Relaxed structures from a DFT study of a Ge dangling bond (backed by three O) near the interface of GeO2 on Ge(110)

They can include metastable forms and reference structures, such as a clean host or a free molecule. Learned potentials proposed many of the starting structures, and made any amorphous part.

A periodic cell (Ge127H3O71, charge +2, net moment 1 μB), relaxed in r2SCAN:
201
Lattice="11.3532 0 0 0 12.0419 0 -0.2367 0.3268 27.2834" pbc="T T T"
Ge 2.798 2.093 0.665
Ge 8.46 6.129 0.685
Ge 2.63 6.172 0.742
Ge 1.333 0.144 0.836
Ge 1.341 4.073 0.848
Ge 2.651 10.091 0.751
Ge 8.419 10.124 0.771
Ge 7.111 0.136 0.906
Ge 8.672 1.967 0.942
Ge 7.245 3.988 0.855
Ge 1.186 8.142 1.005
Ge 7.049 8.136 0.985
Ge 4.261 2.127 2.686
Ge 4.239 6.113 2.7
Ge 5.589 0.058 2.805
Ge 5.728 4.097 2.808
Ge 9.87 6.122 2.783
Ge 4.159 10.101 2.771
Ge 9.823 10.15 2.814
Ge 0.001 0.045 2.893
Ge 10.014 2.106 2.944
Ge 0.009 4.132 2.909
Ge 5.645 8.113 2.962
Ge 11.242 8.138 3.024
Ge 2.834 2.096 4.734
Ge 7.019 0.096 4.811
Ge 8.479 2.084 4.848
Ge 2.857 6.104 4.782
Ge 8.483 6.096 4.833
Ge 2.824 10.093 4.834
Ge 8.461 10.131 4.85
Ge 1.422 0.081 4.87
Ge 1.422 4.13 4.883
Ge 7.049 4.112 4.866
Ge 1.392 8.11 4.929
Ge 7.051 8.122 4.952
Ge 5.641 0.085 6.833
Ge 4.209 2.108 6.793
Ge 4.23 6.124 6.839
Ge 4.227 10.123 6.849
Ge 9.895 10.13 6.845
Ge 9.902 2.102 6.852
Ge -0.018 4.097 6.873
Ge 5.648 4.094 6.868
Ge 9.89 6.115 6.868
Ge -0.03 8.099 6.916
Ge -0.017 12.119 6.863
Ge 5.661 8.103 6.964
Ge 2.794 2.085 8.814
Ge 7.073 12.142 8.82
Ge 8.507 2.089 8.86
Ge 1.378 4.124 8.89
Ge 7.067 4.107 8.874
Ge 2.815 6.104 8.855
Ge 8.502 6.096 8.911
Ge 1.37 8.112 8.917
Ge 2.803 10.102 8.853
Ge 8.495 10.107 8.871
Ge 1.373 12.131 8.88
Ge 7.065 8.115 8.979
Ge 4.215 2.096 10.812
Ge 4.241 10.112 10.834
Ge 5.647 12.114 10.801
Ge 9.921 2.127 10.863
Ge -0.02 4.12 10.914
Ge 5.637 4.088 10.858
Ge 4.212 6.105 10.885
Ge 9.898 10.106 10.877
Ge -0.034 12.11 10.902
Ge 9.862 6.125 10.982
Ge -0.01 8.104 10.95
Ge 5.655 8.091 11.013
Ge 7.16 12.135 12.71
Ge 2.796 2.057 12.81
Ge 8.481 2.122 12.832
Ge 1.367 4.081 12.937
Ge 6.945 4.095 12.919
Ge 2.809 6.088 12.9
Ge 1.471 8.152 12.918
Ge 2.95 10.133 12.886
Ge 8.496 10.065 12.885
Ge 1.425 12.076 12.869
Ge 8.387 6.096 13.001
Ge 6.985 8.141 13.12
Ge 5.88 0.263 14.731
Ge 9.863 1.948 14.835
Ge 4.185 2.023 14.816
Ge -0.052 12.005 14.824
Ge 11.203 4 14.903
Ge 5.454 4.124 14.925
Ge 9.912 6.087 14.947
Ge -0.014 8.07 14.864
Ge 9.895 10.036 14.872
Ge 4.399 10.364 14.914
Ge 4.13 6.221 14.983
Ge 5.523 8.216 15.248
O 7.015 0.413 16.123
O 3.072 1.609 16.142
O 6.762 3.972 16.117
H 9.002 10.012 16.114
O 3.087 10.677 16.05
O 2.951 6.193 16.31
O 0.835 4.075 16.379
O 0.813 8.152 16.434
O 0.758 11.945 16.401
O 9.09 6.365 16.505
Ge 8.472 1.254 16.713
Ge 2.454 12.134 16.775
O 6.114 8.065 16.927
H 6.338 11.396 17.228
Ge 2.034 7.288 17.318
O 5.609 10.787 17.467
O 11.114 1.928 17.765
Ge 6.92 3.721 17.845
O 9.213 12.071 17.772
O 8.045 2.409 17.96
Ge 0.235 3.582 17.951
O 2.998 8.518 18.079
Ge 9.147 5.841 18.177
Ge 6.099 9.294 18.216
O 10.251 4.546 18.488
O 7.556 5.184 18.542
O 2.753 12.225 18.476
O 5.436 3.195 18.597
O 1.296 6.322 18.566
Ge 10.416 0.726 18.847
O 7.723 9.299 18.861
O 1.538 3.589 19.092
O 9.493 7.15 19.285
O 3.829 5.281 19.447
O 0.14 11.515 19.399
Ge 2.091 5.155 19.617
O 5.092 9.131 19.631
Ge 3.383 8.875 19.753
Ge 1.82 11.693 19.857
Ge 4.795 3.949 20.041
Ge 8.268 8.143 20.053
O 9.905 1.672 20.207
O 2.418 10.161 20.418
O 6.92 7.116 20.463
O 3.171 7.594 20.905
O 3.664 3.072 21.022
O 6.172 4.366 21.018
O 1.94 0.822 21.139
O 1.515 5.404 21.237
O 7.553 0.651 21.307
O 4.689 0.476 21.534
O 8.773 8.977 21.51
Ge 8.995 1.566 21.67
Ge 6.685 5.894 21.661
Ge 3.357 1.562 21.83
Ge 1.99 6.905 21.976
O 8.615 3.186 22.123
O 0.569 7.898 22.171
O 6.259 10.37 22.233
Ge 6.215 12.122 22.272
O 5.34 6.489 22.618
O 8.087 5.73 22.706
Ge 7.701 9.539 22.797
O 10.012 0.977 22.958
O -0.01 10.526 22.992
O 2.966 1.804 23.521
Ge 8.626 4.25 23.486
O 2.692 6.475 23.52
Ge 0.241 8.908 23.546
O 8.52 10.762 23.712
Ge 10.094 11.489 23.75
O 6.318 0.84 23.858
O 7.21 8.278 23.883
Ge 5.731 7.37 24.058
O 10.221 4.503 24.164
O 4.581 3.894 24.351
O 10.141 8.361 24.402
O 4.425 8.444 24.561
Ge 3.099 3.044 24.745
O 7.47 3.787 24.725
O 1.557 8.754 24.726
O 1.79 4.219 24.814
Ge 2.053 7.073 25.013
O 0.214 2.115 25.146
Ge 0.098 3.872 25.228
Ge 5.946 4.477 25.258
O 6.074 6.216 25.318
Ge 5.434 12.311 25.292
O 10.495 11.615 25.441
O 0.469 6.369 25.485
O 5.963 10.616 25.546
Ge 10.45 7.432 25.853
Ge 4.745 9.439 25.972
Ge 10.865 1.035 26.34
O 3.272 2.239 26.308
O 9.076 6.514 26.391
O 3.1 6.777 26.381
O 3.367 10.37 26.522
O 6.079 1.084 26.712
O 9.347 1.839 26.764
H 9.071 10.443 26.819
O 5.714 4.067 26.939
O -0.22 4.207 26.938
O 5.367 8.401 27.217
O 10.904 8.506 27.165

A periodic cell (Ge127H3O71, charge +3), relaxed in r2SCAN:
201
Lattice="11.3532 0 0 0 12.0419 0 -0.2367 0.3268 27.2834" pbc="T T T"
Ge 2.802 2.094 0.645
Ge 8.471 6.124 0.691
Ge 2.621 6.181 0.734
Ge 2.668 10.107 0.733
Ge 1.337 0.147 0.835
Ge 1.343 4.071 0.819
Ge 7.24 3.99 0.858
Ge 8.448 10.103 0.851
Ge 7.174 0.126 1.042
Ge 8.696 1.994 0.955
Ge 7.059 8.12 1.017
Ge 1.192 8.155 0.989
Ge 4.244 2.141 2.685
Ge 4.229 6.114 2.699
Ge 5.552 0.07 2.835
Ge 5.722 4.104 2.809
Ge 9.886 6.122 2.783
Ge 4.152 10.095 2.77
Ge 0.019 0.051 2.904
Ge 0.029 4.14 2.897
Ge 9.856 10.146 2.868
Ge 10.039 2.111 2.953
Ge 5.635 8.111 2.976
Ge 11.264 8.139 3.024
Ge 2.833 2.107 4.744
Ge 7.024 0.104 4.82
Ge 8.483 2.094 4.846
Ge 2.861 6.106 4.789
Ge 8.49 6.103 4.833
Ge 2.825 10.097 4.841
Ge 1.433 0.084 4.882
Ge 1.424 4.136 4.885
Ge 7.054 4.12 4.863
Ge 1.401 8.109 4.937
Ge 8.456 10.137 4.872
Ge 7.053 8.122 4.959
Ge 5.641 0.093 6.84
Ge 4.214 2.117 6.797
Ge 4.235 6.128 6.845
Ge -0.017 0.084 6.869
Ge 9.904 2.109 6.852
Ge -0.018 4.105 6.873
Ge 5.655 4.101 6.87
Ge 9.891 6.121 6.873
Ge -0.029 8.105 6.919
Ge 4.234 10.126 6.853
Ge 9.897 10.136 6.859
Ge 5.664 8.106 6.972
Ge 7.076 0.109 8.823
Ge 2.796 2.093 8.816
Ge 8.509 2.096 8.861
Ge 1.379 4.132 8.89
Ge 7.07 4.116 8.876
Ge 2.817 6.11 8.859
Ge 8.504 6.103 8.917
Ge 1.371 8.12 8.919
Ge 2.805 10.108 8.854
Ge 8.496 10.113 8.882
Ge 1.376 12.139 8.883
Ge 7.067 8.123 8.987
Ge 4.215 2.107 10.814
Ge 4.24 10.123 10.836
Ge 5.647 12.12 10.802
Ge 9.925 2.137 10.862
Ge -0.016 4.127 10.915
Ge 5.64 4.095 10.86
Ge 4.212 6.115 10.89
Ge 9.898 10.117 10.884
Ge -0.032 12.116 10.905
Ge 9.863 6.135 10.988
Ge -0.008 8.11 10.954
Ge 5.655 8.098 11.02
Ge 7.16 12.146 12.709
Ge 2.798 2.065 12.812
Ge 8.484 2.129 12.829
Ge 1.368 4.092 12.94
Ge 6.947 4.106 12.92
Ge 2.811 6.096 12.905
Ge 1.47 8.162 12.921
Ge 2.949 10.141 12.888
Ge 8.497 10.072 12.892
Ge 1.423 12.088 12.873
Ge 8.388 6.104 13.007
Ge 6.985 8.151 13.127
Ge 5.877 0.274 14.726
Ge 4.184 2.037 14.818
Ge 9.861 1.957 14.835
Ge -0.052 12.011 14.831
Ge 11.2 4.008 14.905
Ge 5.459 4.135 14.928
Ge -0.012 8.079 14.869
Ge 9.894 10.044 14.879
Ge 4.396 10.375 14.914
Ge 9.912 6.098 14.955
Ge 4.129 6.232 14.99
Ge 5.525 8.227 15.254
O 7.007 0.429 16.122
O 3.076 1.619 16.146
O 6.768 3.991 16.121
H 9.006 10.011 16.123
O 3.091 10.686 16.059
O 2.95 6.198 16.316
O 0.818 4.093 16.39
O 0.82 8.171 16.435
O 0.76 11.957 16.407
O 9.103 6.366 16.522
Ge 8.463 1.268 16.711
Ge 2.458 12.145 16.775
O 6.119 8.088 16.934
H 6.34 11.411 17.224
Ge 2.033 7.298 17.319
O 5.609 10.815 17.491
O 11.105 1.934 17.766
Ge 6.917 3.734 17.848
O 9.199 12.075 17.764
O 8.039 2.418 17.967
Ge 0.223 3.587 17.959
O 3.003 8.521 18.086
Ge 9.148 5.844 18.193
Ge 6.096 9.315 18.221
O 10.248 4.55 18.524
O 2.75 12.238 18.479
O 5.423 3.205 18.585
O 7.553 5.194 18.556
O 1.287 6.338 18.567
Ge 10.417 0.712 18.827
O 7.718 9.32 18.88
O 1.534 3.595 19.093
O 9.488 7.156 19.305
O 3.817 5.295 19.45
O 0.135 11.497 19.379
Ge 2.077 5.165 19.612
O 5.09 9.152 19.64
Ge 3.382 8.882 19.758
Ge 1.81 11.69 19.845
Ge 4.78 3.956 20.026
Ge 8.267 8.157 20.059
O 9.919 1.64 20.212
O 2.419 10.171 20.426
O 6.914 7.149 20.5
O 3.175 7.611 20.923
O 3.657 3.084 21.027
O 6.169 4.362 20.995
O 1.904 0.826 21.13
O 1.504 5.413 21.234
O 7.535 0.635 21.267
O 4.646 0.475 21.447
O 8.768 9.018 21.517
Ge 8.979 1.562 21.646
Ge 6.682 5.881 21.65
Ge 3.319 1.571 21.808
Ge 1.98 6.913 21.971
O 8.576 3.174 22.094
Ge 6.161 12.078 22.13
O 0.555 7.906 22.163
O 6.218 10.345 22.242
O 5.326 6.445 22.618
O 8.081 5.716 22.703
Ge 7.68 9.521 22.8
O 9.916 0.977 22.995
O -0.091 10.521 22.971
O 2.993 1.765 23.516
Ge 8.622 4.232 23.465
O 2.674 6.479 23.52
Ge 0.215 8.911 23.535
O 6.158 0.843 23.764
O 8.423 10.793 23.752
Ge 10.04 11.48 23.764
O 7.198 8.244 23.861
Ge 5.721 7.33 24.05
O 10.22 4.467 24.139
O 4.577 3.88 24.342
O 10.119 8.372 24.403
O 4.421 8.427 24.543
Ge 3.107 3.011 24.74
O 7.459 3.744 24.693
O 1.54 8.777 24.71
O 1.787 4.177 24.803
Ge 2.032 7.092 25.005
O 0.188 2.074 25.133
Ge 0.093 3.832 25.208
Ge 5.946 4.45 25.249
O 6.068 6.192 25.322
Ge 6.14 12.123 25.269
O 6.048 10.44 25.429
O 0.458 6.376 25.474
O 10.442 11.594 25.451
Ge 10.44 7.437 25.852
Ge 4.713 9.377 25.977
Ge 10.848 1.013 26.349
O 3.297 2.206 26.3
O 9.068 6.515 26.386
O 3.091 6.837 26.374
O 3.452 10.442 26.517
O 6.168 0.976 26.694
O 9.301 1.784 26.754
O 5.736 4.008 26.923
O -0.227 4.184 26.914
H 9.056 10.47 26.867
O 5.388 8.394 27.219
O 10.898 8.514 27.159

A periodic cell (Ge127H3O71, net moment 1 μB), relaxed in r2SCAN:
201
Lattice="11.3532 0 0 0 12.0419 0 -0.2367 0.3268 27.2834" pbc="T T T"
Ge 2.752 2.107 0.691
Ge 8.402 6.186 0.676
Ge 2.673 10.167 0.739
Ge 2.614 6.2 0.781
Ge 8.403 10.135 0.85
Ge 1.29 0.151 0.906
Ge 7.231 4.013 0.873
Ge 1.319 4.099 0.874
Ge 7.107 0.145 1.008
Ge 8.645 1.998 0.983
Ge 1.227 8.214 1.037
Ge 6.958 8.186 0.996
Ge 4.225 2.137 2.709
Ge 4.21 6.116 2.734
Ge 5.692 4.118 2.818
Ge 9.828 6.15 2.781
Ge 4.098 10.129 2.794
Ge 5.543 0.079 2.862
Ge 11.312 4.166 2.918
Ge 9.808 10.153 2.879
Ge 11.303 0.078 2.958
Ge 9.977 2.126 2.984
Ge 5.571 8.148 2.98
Ge 11.223 8.158 3.037
Ge 2.789 2.127 4.76
Ge 2.817 6.12 4.81
Ge 8.439 6.127 4.84
Ge 1.398 0.089 4.907
Ge 6.994 0.106 4.854
Ge 8.43 2.115 4.882
Ge 1.381 4.141 4.894
Ge 7.018 4.126 4.879
Ge 1.374 8.116 4.944
Ge 2.786 10.122 4.878
Ge 8.42 10.152 4.888
Ge 7.017 8.131 4.954
Ge 4.178 2.116 6.811
Ge 5.601 0.111 6.86
Ge 11.292 0.103 6.885
Ge 9.873 2.109 6.87
Ge -0.06 4.121 6.885
Ge 5.611 4.116 6.88
Ge 4.205 6.125 6.856
Ge 9.864 6.118 6.867
Ge 11.287 8.118 6.92
Ge 4.206 10.125 6.879
Ge 9.871 10.131 6.869
Ge 5.624 8.123 6.966
Ge 2.752 2.107 8.826
Ge 7.052 12.142 8.834
Ge 8.469 2.108 8.873
Ge 1.348 4.127 8.897
Ge 7.046 4.108 8.874
Ge 2.779 6.121 8.863
Ge 8.47 6.114 8.908
Ge 1.347 8.109 8.915
Ge 2.763 10.121 8.866
Ge 8.459 10.122 8.881
Ge 1.344 12.132 8.892
Ge 7.047 8.108 8.972
Ge 4.193 2.094 10.812
Ge 4.223 10.106 10.832
Ge 5.612 12.127 10.802
Ge 9.895 2.129 10.871
Ge -0.056 4.135 10.919
Ge 5.605 4.101 10.851
Ge 4.192 6.1 10.882
Ge -0.044 8.115 10.937
Ge 9.877 10.101 10.878
Ge -0.076 12.126 10.901
Ge 9.842 6.122 10.968
Ge 5.623 8.102 10.995
Ge 7.138 12.129 12.702
Ge 2.767 2.066 12.807
Ge 8.444 2.131 12.831
Ge 1.35 4.075 12.935
Ge 6.926 4.097 12.905
Ge 2.786 6.094 12.902
Ge 1.444 8.138 12.907
Ge 2.897 10.142 12.862
Ge 8.47 10.073 12.875
Ge 1.398 12.078 12.859
Ge 8.363 6.105 12.987
Ge 6.966 8.138 13.099
Ge 5.845 0.252 14.705
Ge 9.848 1.945 14.822
Ge 4.17 2.02 14.803
Ge -0.076 12.002 14.81
Ge 11.191 3.999 14.902
Ge 5.432 4.123 14.902
Ge 9.898 6.075 14.92
Ge -0.039 8.067 14.851
Ge 9.875 10.028 14.862
Ge 4.349 10.361 14.866
Ge 4.124 6.219 14.977
Ge 5.492 8.236 15.203
O 7.019 0.346 16.085
O 3.058 1.612 16.142
O 6.751 3.929 16.092
H 8.984 10.012 16.104
O 3.1 10.669 16.083
O 2.975 6.186 16.342
O 0.84 4.043 16.382
O 0.796 8.127 16.429
O 0.746 11.932 16.389
O 9.052 6.347 16.478
Ge 8.45 1.224 16.682
Ge 2.441 12.134 16.759
O 6.096 8.119 16.89
H 6.329 11.415 17.196
Ge 2.025 7.282 17.311
O 5.606 10.87 17.579
O 9.212 12.039 17.733
O 11.135 1.897 17.803
Ge 6.887 3.676 17.814
Ge 0.235 3.559 17.949
O 7.982 2.342 17.958
Ge 9.121 5.798 18.132
O 2.969 8.517 18.094
Ge 6.088 9.324 18.191
O 5.378 3.177 18.545
O 10.224 4.504 18.453
O 7.537 5.134 18.519
O 2.719 12.239 18.47
O 1.29 6.326 18.577
Ge 10.399 0.675 18.827
O 7.721 9.274 18.822
O 1.509 3.6 19.127
O 9.481 7.101 19.248
O 0.124 11.475 19.407
O 3.816 5.261 19.487
Ge 2.073 5.166 19.637
O 5.101 9.106 19.618
Ge 3.391 8.869 19.755
Ge 1.807 11.68 19.848
Ge 4.774 3.898 20.019
Ge 8.264 8.11 19.998
O 9.81 1.575 20.186
O 6.925 7.082 20.441
O 2.434 10.162 20.42
O 6.201 4.287 20.944
O 3.205 7.602 20.931
O 3.677 3.023 21.035
O 1.908 0.809 21.136
O 1.512 5.436 21.262
O 7.471 0.656 21.424
O 8.793 8.979 21.424
O 4.636 0.404 21.531
Ge 6.725 5.808 21.59
Ge 8.971 1.512 21.687
Ge 3.328 1.522 21.851
Ge 2.03 6.919 22.014
O 8.652 3.155 22.095
O 0.638 7.946 22.236
O 6.252 10.302 22.295
Ge 6.131 12.048 22.323
O 8.122 5.671 22.646
O 5.385 6.359 22.584
Ge 7.759 9.501 22.752
O 10.048 0.975 22.948
O 0.115 10.576 23.076
O 2.93 1.789 23.53
Ge 8.639 4.206 23.467
O 2.735 6.476 23.552
Ge 0.347 8.951 23.626
O 8.582 10.78 23.57
O 7.341 8.154 23.762
Ge 10.149 11.497 23.766
O 6.013 0.741 23.929
Ge 5.852 7.264 23.982
O 10.212 4.474 24.175
O 4.556 3.879 24.36
O 10.214 8.442 24.442
O 4.614 8.411 24.464
O 7.445 3.708 24.653
Ge 3.082 3.016 24.77
O 1.766 4.192 24.801
O 1.67 8.756 24.791
Ge 2.079 7.04 25.058
O 0.182 2.09 25.191
Ge 0.085 3.845 25.253
Ge 5.948 4.415 25.252
O 6.145 6.158 25.293
Ge 5.721 11.956 25.426
O 0.462 6.394 25.471
O 6.612 10.403 25.527
O 10.423 11.627 25.474
O 4.172 11.033 25.631
Ge 5.079 9.498 25.743
Ge 10.468 7.477 25.89
O 3.245 2.232 26.335
Ge 10.823 1.029 26.407
O 9.064 6.589 26.393
O 3.122 6.696 26.406
O 6.025 0.958 26.759
O 9.301 1.851 26.789
O 5.729 4.017 26.928
O 11.116 4.241 26.942
H 9.08 10.443 26.919
O 10.943 8.546 27.186
O 5.229 8.626 27.236

A periodic cell (Ge127H3O71, net moment 1 μB), relaxed in r2SCAN:
201
Lattice="11.3532 0 0 0 12.0419 0 -0.2367 0.3268 27.2834" pbc="T T T"
Ge 2.788 2.095 0.685
Ge 8.457 6.128 0.71
Ge 2.628 6.166 0.755
Ge 2.654 10.088 0.777
Ge 8.413 10.122 0.788
Ge 1.334 0.135 0.857
Ge 7.106 0.127 0.918
Ge 7.246 3.982 0.873
Ge 1.338 4.069 0.867
Ge 8.663 1.964 0.952
Ge 1.196 8.135 1.018
Ge 7.052 8.126 1.001
Ge 4.256 2.117 2.703
Ge 4.24 6.102 2.709
Ge 5.587 0.066 2.818
Ge 5.718 4.098 2.816
Ge 9.872 6.11 2.794
Ge 4.166 10.097 2.79
Ge 9.824 10.14 2.828
Ge -0.008 0.049 2.913
Ge -0.003 4.133 2.92
Ge 10.007 2.096 2.95
Ge 5.635 8.115 2.967
Ge 11.235 8.14 3.027
Ge 7.022 0.087 4.827
Ge 2.821 2.102 4.751
Ge 2.846 6.106 4.788
Ge 8.471 6.103 4.839
Ge 2.818 10.101 4.848
Ge 1.424 0.067 4.882
Ge 8.466 2.091 4.857
Ge 1.421 4.118 4.889
Ge 7.05 4.103 4.871
Ge 1.398 8.1 4.927
Ge 8.45 10.138 4.854
Ge 7.053 8.111 4.953
Ge 5.63 0.097 6.839
Ge 4.208 2.099 6.802
Ge 4.234 6.113 6.838
Ge 9.897 10.12 6.843
Ge -0.032 0.088 6.864
Ge 9.902 2.095 6.852
Ge -0.03 4.107 6.874
Ge 5.64 4.101 6.869
Ge 9.895 6.105 6.862
Ge -0.038 8.107 6.904
Ge 4.233 10.111 6.856
Ge 5.653 8.111 6.958
Ge 2.779 2.099 8.815
Ge 2.805 6.114 8.847
Ge 2.79 10.115 8.847
Ge 7.077 12.133 8.819
Ge 8.496 2.099 8.858
Ge 1.375 4.119 8.887
Ge 7.072 4.1 8.867
Ge 8.497 6.106 8.903
Ge 1.373 8.103 8.9
Ge 8.485 10.115 8.86
Ge 1.37 12.125 8.875
Ge 7.073 8.101 8.965
Ge 4.217 2.093 10.802
Ge 5.63 4.099 10.844
Ge 4.245 10.104 10.818
Ge 5.636 12.126 10.79
Ge 9.919 2.127 10.858
Ge -0.032 4.134 10.907
Ge 4.216 6.099 10.87
Ge -0.019 8.114 10.922
Ge 9.902 10.1 10.861
Ge -0.05 12.124 10.887
Ge 9.866 6.121 10.966
Ge 5.646 8.102 10.987
Ge 7.159 12.132 12.694
Ge 2.789 2.071 12.797
Ge 8.465 2.134 12.819
Ge 1.423 12.08 12.848
Ge 1.37 4.081 12.924
Ge 6.947 4.1 12.902
Ge 2.808 6.1 12.89
Ge 1.465 8.143 12.893
Ge 2.924 10.144 12.853
Ge 8.492 10.078 12.859
Ge 8.379 6.112 12.985
Ge 6.984 8.146 13.095
Ge 5.869 0.262 14.704
Ge 9.864 1.95 14.814
Ge 4.193 2.03 14.793
Ge -0.027 8.074 14.833
Ge 9.896 10.04 14.847
Ge -0.054 12.013 14.798
Ge 11.197 4.012 14.883
Ge 5.449 4.135 14.9
Ge 9.906 6.088 14.925
Ge 4.374 10.37 14.864
Ge 4.146 6.233 14.966
Ge 5.519 8.247 15.213
O 7.027 0.372 16.096
O 3.079 1.628 16.133
O 6.755 3.965 16.106
H 9.002 10.03 16.088
O 3.114 10.687 16.067
O 2.99 6.202 16.325
O 0.843 4.074 16.362
O 0.809 8.141 16.409
O 0.763 11.951 16.38
O 9.086 6.372 16.496
Ge 8.468 1.242 16.683
Ge 2.458 12.151 16.75
O 6.13 8.133 16.898
H 6.34 11.425 17.215
Ge 2.036 7.295 17.293
O 5.617 10.872 17.582
O 11.13 1.929 17.769
Ge 6.914 3.708 17.826
O 9.217 12.071 17.759
O 8.022 2.383 17.947
Ge 0.245 3.586 17.93
O 2.967 8.54 18.074
Ge 9.145 5.833 18.157
Ge 6.102 9.33 18.209
O 10.259 4.546 18.475
O 7.561 5.162 18.537
O 2.736 12.256 18.46
O 5.431 3.197 18.596
O 1.303 6.335 18.553
Ge 10.413 0.729 18.833
O 7.723 9.298 18.871
O 1.545 3.602 19.079
O 9.484 7.135 19.282
O 0.136 11.522 19.405
O 3.834 5.29 19.46
Ge 2.092 5.168 19.603
O 5.092 9.098 19.617
Ge 3.379 8.88 19.74
Ge 1.821 11.706 19.84
Ge 4.795 3.948 20.04
Ge 8.261 8.129 20.047
O 9.892 1.671 20.197
O 2.435 10.182 20.407
O 6.918 7.098 20.462
O 3.155 7.61 20.905
O 3.665 3.068 21.019
O 6.167 4.358 21.028
O 1.942 0.825 21.134
O 1.508 5.412 21.223
O 7.546 0.649 21.311
O 4.688 0.474 21.548
O 8.769 8.958 21.509
Ge 8.993 1.558 21.665
Ge 6.682 5.886 21.668
Ge 3.355 1.562 21.835
Ge 1.98 6.909 21.974
O 8.615 3.177 22.125
O 0.554 7.895 22.173
O 6.261 10.366 22.226
Ge 6.215 12.119 22.287
O 5.336 6.491 22.616
O 8.086 5.717 22.71
Ge 7.7 9.531 22.793
O 10.021 0.967 22.943
O -0.011 10.517 22.999
O 2.955 1.809 23.52
Ge 8.62 4.237 23.494
O 2.684 6.472 23.514
Ge 0.233 8.899 23.558
O 8.521 10.76 23.698
Ge 10.095 11.487 23.757
O 6.324 0.83 23.87
O 7.208 8.269 23.875
Ge 5.726 7.366 24.064
O 10.214 4.483 24.167
O 4.571 3.89 24.358
O 10.133 8.359 24.411
O 4.422 8.438 24.565
O 7.455 3.768 24.718
O 1.562 8.744 24.718
Ge 3.089 3.039 24.759
O 1.778 4.213 24.803
Ge 2.047 7.06 25.017
O 0.209 2.109 25.161
Ge 0.092 3.865 25.244
Ge 5.938 4.466 25.271
O 6.083 6.204 25.308
Ge 5.414 12.302 25.302
O 10.492 11.617 25.442
O 0.455 6.364 25.462
O 5.957 10.605 25.532
Ge 10.445 7.429 25.868
Ge 4.746 9.43 25.984
O 3.261 2.238 26.317
Ge 10.863 1.029 26.365
O 9.073 6.512 26.403
O 3.094 6.749 26.376
O 3.366 10.352 26.536
O 6.062 1.07 26.721
O 9.343 1.837 26.767
H 9.056 10.415 26.831
O 5.709 4.069 26.947
O -0.225 4.22 26.944
O 5.386 8.376 27.201
O 10.925 8.514 27.154
